{"compound": "Sc₂TaRu₃", "space_group": "Cmmm, #65", "system": "(130) surface plane, terminated by half a layer of Ru over Sc₂Ta", "method": "r2SCAN", "γ_surf [J m-2]": 2.61}
{"compound": "C₁₂H₈N₄S₄Zn", "space_group": "C2/c, #15", "system": "(100) surface plane, terminated by S over CH", "method": "r2SCAN+rVV10", "γ_surf [J m-2]": 0.11}
{"compound": "Hf₅S₈", "space_group": "C2/m, #12", "system": "(11-1) surface plane, terminated by 2 S over 2 Hf", "method": "r2SCAN", "γ_surf [J m-2]": 0.50}
{"compound": "DyCoSn", "space_group": "Pnma", "system": "(101) surface, ending in DySn over Dy", "method": "r2SCAN", "γ_surf [J m-2]": 1.07}
{"compound": "Y₂Co", "space_group": "C2/m, #12", "system": "(20-1) surface plane, terminated by Y over Y and Co", "method": "r2SCAN", "γ_surf [J m-2]": 0.73}
{"compound": "ZrMoSi", "space_group": "Pnma", "system": "(101) surface, ending in ZrSi over Zr", "method": "r2SCAN", "γ_surf [J m-2]": 2.35}
{"compound": "BaSnF₆", "space_group": "R-3, #148", "system": "(01-12) surface plane, terminated by F over F", "method": "r2SCAN", "γ_surf [J m-2]": 0.44}
{"compound": "Mg2V2O7", "space_group": "C2/c", "system": "(001) surface, ending in Mg over O", "method": "r2SCAN", "γ_surf [J m-2]": 0.93}
{"compound": "Zn₂SiO₄", "space_group": "Pbca, #61", "system": "(011) surface plane, terminated by SiO over O", "method": "r2SCAN", "γ_surf [J m-2]": 0.96}
{"compound": "CaPd₃O₄", "space_group": "Pm-3n, #223", "system": "(100) surface plane, terminated by half a layer of CaPd₂ over PdO₄", "method": "r2SCAN", "γ_surf [J m-2]": 1.82}
{"compound": "HfTeO₅", "space_group": "C2/c, #15", "system": "(11-2) surface plane, terminated by 2 O over O", "method": "r2SCAN", "γ_surf [J m-2]": 0.97}
{"compound": "1T-NiTe₂", "space_group": "P-3m1, #164", "system": "(01-11) surface plane, terminated by Te over Ni", "method": "r2SCAN+rVV10", "γ_surf [J m-2]": 0.56}